Calculated properties

RPBE on rescaled rev-vdW-DF2 geometries predicts that a single Ni_Si defect 4.4 Å beneath the Si-terminated (111) surface of C54-TiSi2 (c > b > a cell setting) (remark: the same calculation in rev-vdW-DF2 missed its lab check on pure metals; the clean surface is partly reconstructed) has an energy of substituting an atom from ferromagnetic solid nickel for silicon, with the removed atom going to solid silicon of 0.59 eV.
r²SCAN+rVV10 predicts that the reaction Hf(NEtMe)4 → C12H31HfN4* + H* (by C-H scission; Hf(NEtMe)4 = tetrakis(ethylmethylamido)hafnium) at a full inhibitor layer of aniline (bound by aniline → C6H6N* + ½ H2; 2.0 per nm²), less one molecule per cell, on bare (110) face of tungsten (supercell area of 1.48 nm²) (remark: an unconfirmed saddle) has a net Bader charge of the reacting W atom at the TS of 0.26 e, a net Bader charge of the reacting C atom at the TS of 0.17 e and a net Bader charge of the reacting H atom at the TS of -0.15 e.
transition-state theory on r²SCAN+rVV10 predicts that a single Rh atom adsorbed on clean ZrN(100) (remark: this method missed its lab check on barriers; the program warned about an electronic state) has a site-to-site jump frequency per path along the easiest direction at 25 °C of 0.0080 s⁻¹, a site-to-site jump frequency per path along the easiest direction at 100 °C of 5.9 s⁻¹, a site-to-site jump frequency per path along the easiest direction at 250 °C of 11000 s⁻¹ and a site-to-site jump frequency per path along the easiest direction at 400 °C of 710000 s⁻¹.
r²SCAN+rVV10 predicts that an N atom (in C10H24N3W; bonded to C and W; one of 2 alike) of the adsorbed product of the step O-H* + W(NtBu)2(NMe2)2 → O-W(NtBu)2(NMe2)* + HNMe2 on α-cristobalite SiO2(101) with 4.9 Q³ silanols/nm² (adsorbed at a surface density of 0.61 × 10¹⁴ per cm²) (remark: the product may have lower forms) has a N–C bond length of 1.44 Å, a N–W bond length of 1.75 Å and a perpendicular height above the outermost heavy atom of the adsorbate-free substrate of 2.2 Å.
r²SCAN ΔSCF predicts that niobium on the gallium site (Nb(Ga)) in hexagonal GaN (charge +2, atom: Ga with 4 N at 1.92 to 2.03 Å, 3.3 Å from the defect) (remark: such values missed their lab check, which had only other elements) has a Ga 2p XPS chemical shift relative to the defect-free host of 0.93 eV, a Ga 2p BE shift due to initial-state effects, relative to the perfect lattice of 0.96 eV and a final-state relaxation contribution to the Ga 2p BE shift from the perfect-lattice value of -0.03 eV.
r²SCAN-D4/SMD//B3LYP-D4 gives the Si-H cleavage reaction between the HF2⁻ anion and SiGe in aqueous media (cluster model: Si(GeH3)2(OH)-H) (plus 3 explicit H2O, etchant conc. 1 M, proceeding associatively) (remark: this method missed its lab check) a Gibbs energy change ΔG for forming the prereaction complex from the separated reactants at 25 °C of 11.5 kJ mol⁻¹, a ΔG of TS1 for Si-F bond formation at 25 °C with respect to the separate reactants of 43.2 kJ mol⁻¹, a free energy of the adduct intermediate relative to the isolated reactants at 25 °C of 34.2 kJ mol⁻¹, a Gibbs free energy of TS2 (Si–H cleavage and 2 H transfers) relative to the separated reactants at 25 °C of 47.2 kJ mol⁻¹ and a Gibbs energy ΔG of the post-reactive complex relative to the reactants at infinite separation (25 °C) of -70.1 kJ mol⁻¹.
RPBE ΔSCF on r²SCAN+rVV10 geometries gives a C atom (bonded to H, O and C, and to Ti of the surface) of intact adsorbed MeCHO on pristine TiN (100) facet (adsorbed at a surface density of 0.86 × 10¹⁴ per cm²) (remark: its lab check passed, but had no case like this) an EB(C 1s) (EF = 0, calibrated to one experimental line) of 284.51 eV.
r²SCAN (VASP) gives substitutional Al on the C site at the (4,1) stacking fault on the (0001) plane in C1 Si1 (space group P63mc) (4H, Zhdanov sequence towards the Si face, q = -1) a net atomic charge of Al from Bader analysis, site nearest the fault plane of 2.0 e, a minimum Al–Si separation for the site nearest the fault plane of 2.175 Å, an Al off-site displacement (site nearest the fault plane) of 0.01 Å, a Bader charge on Al in the bulk-like region far from the fault of 2.0 e, a d_min(Al–Si) far from the fault of 2.169 Å and an off-center displacement of Al far from the fault of 0.01 Å.
ωB97M-V//ωB97X-D3(BJ) predicts that gaseous V(NEtMe) (name: (ethylmethylamido)vanadium) has a V 4s character of the orbital vacated on vertical ionization of 71 %, a V 3d character of the orbital vacated on vertical ionization of 23 %, a fraction of the vertically ionized orbital outside the occupied free-atom shells of 5 % and an rms radius of the hole orbital for vertical ionization of 1.8 Å.
ωB97M-V//ωB97X-D3(BJ) predicts that the gas-phase dissociation SiF(OMe)2⁻ → Si(OMe)2 + F⁻ (remark: not checked against measurements) has a dissociation energy at 0 K of 2.84 eV.
rev-vdW-DF2 predicts that the loss of one H atom from adsorbed CH3C(N)NCH(CH2)CH2 to the Al/Co-terminated CoAl(110) surface, leaving CH3C(N)NCH(CH)CH2* and H* has a carbon-hydrogen distance in the activated complex (bond being broken) of 1.72 Å, a transition-state imaginary-mode wavenumber with immobile slab atoms, sign dropped of 707 cm^-1, a Bader charge on the adsorbate in the transition state (net) of -2.60 e and a ZPE(TS) − ZPE(reactant state) of -0.13 eV.
transition-state theory on r²SCAN+rVV10 predicts that the reaction SiMe2(nOct)(NMe2) → SiMe2(nOct)* + NMe2* (SiMe2(nOct)(NMe2) = (dimethylamino)dimethyl(octyl)silane) on bare (110) face of molybdenum (supercell area 1.54 nm², p_gas = 10 Pa) (remark: this method missed its lab check on sticking probabilities; crowded by its periodic images; with estimated vibrations) has a log10 of the frequency factor for reaction of the adsorbed molecule in s⁻¹ at 250 °C of 11.2 and a log10(k/s⁻¹) from the adsorbed state at 250 °C of 6.7.
PBEsol (partly with r²SCAN force constants) + T-matrix and Boltzmann transport gives substitutional scandium (Sc(C)) in C (space group Fd-3m) (charge state +1, free-carrier scattering neglected, defect concentration 1 × 10²⁰ cm⁻³) (remark: the same calculation in r2SCAN missed its lab check on dopants that give free carriers; rough, as its electronic state depends on the k-points; rough, as it relaxed to another structure than r2SCAN's; that move may be an artifact of one k-point; rough, as its distortion may be an artifact of one k-point) a lattice thermal conductivity at 300 K with defect scattering from the mass difference only of 766 W/m·K and a lattice thermal conductivity κL at 300 K including only the force-constant perturbation of the defect of 569 W/m·K.
HSE06 on r²SCAN geometries predicts that an O atom (neighbours Ga at 1.83 Å (which has 4 O), Ga at 1.87 Å (3 O), Zn at 1.90 Å (4 O); 3.48 Å from the defect) at an O vacancy (charge 0; the missing O was bonded to 3 In and 1 Ga; nearest metals In at 1.5 Å, Ga at 1.8 Å, In at 2.6 Å, In at 2.7 Å and Ga at 3.2 Å) in reduced-density amorphous InGaZnO4 (ρ = 5.53 g cm⁻³) (remark: such values missed their lab check; a learned potential made the glass; includes a lasting rearrangement of the glass) has a ¹⁷O quadrupolar coupling constant C_Q of 5.84 MHz and an electric field gradient asymmetry parameter of 0.54.
rev-vdW-DF2 gives CH2OH on Rh(111) a q_ads (Bader) of -0.07 e, a ΔWF on adsorption, 1.01 nm² per adsorbate of -0.49 eV and an upper end of the adsorbate's harmonic vibrational spectrum of 3508 cm^-1.
transition-state theory on rev-vdW-DF2//r²SCAN+rVV10 gives the ligand transfer F* + TiCl4 → Cl* + TiFCl3, which hands Cl to a top Al atom (originally bonded to 5 F) on alpha-AlF3(11-20) (cell area 1.39 nm²) (remark: r2SCAN+rVV10 missed its lab check on barriers; a higher saddle may lie on the way; a ligand has nearly transferred in the adsorbed state; a lower path may exist; the products lie above the transition state) a log10 k_ads→TS (s⁻¹) at 150 °C, adsorbed state as reactant of 6.6, a log10 k_ads→TS (s⁻¹) at 250 °C, adsorbed state as reactant of 7.6 and a log10 k_ads→TS (s⁻¹) at 350 °C, adsorbed state as reactant of 8.3.